La6AlSi2 [#71] by r2SCAN → minimum Si–Si interatomic distance 2.37 angstrom, closest La–Si contact distance 3.08 angstrom, closest La–Al contact distance 3.26 angstrom
La4CoPd3 [#25] by r2SCAN → shear modulus G 18.3 GPa, elastic modulus 50.0 GPa, Poisson's ratio ν 0.37, density ρ 7.78 g cm⁻³, B 61.7 GPa, AU 0.75
YCuAg2 [#63] by r2SCAN → elastic stiffness constant C44 30.0 GPa, elastic stiffness constant C55 44.5 GPa, elastic stiffness constant C66 42.0 GPa
ScAuIn [#190] by r2SCAN → CIELAB lightness L* 80, CIELAB a* -3, CIELAB b* 10, CIELAB chroma C* 10
C13H9BF2N2O [#9] by r²SCAN+rVV10 → band gap pressure coefficient -156 meV/GPa, theoretical dE_g/d ln V 1.42 eV, theoretical aV (lowest direct gap) 1.42 eV, B 9.1 GPa
NdOsSi3 [#107] by r2SCAN (remark: 4f levels left out) → theoretical Eg^SOC 0.00 eV
EuHg5 [#65] by r2SCAN → formation energy per atom -0.32 eV/atom
Ca3GaAl [#63] by r2SCAN → interband part of Im ε(ω) at a photon energy of 0.5 eV 37, interband part of Im ε(ω) at a photon energy of 0.75 eV 30, interband part of Im ε(ω) at a photon energy of 1 eV 21, interband part of Im ε(ω) at a photon energy of 1.25 eV 22, interband part of Im ε(ω) at a photon energy of 1.5 eV 16, interband part of Im ε(ω) at a photon energy of 2 eV 11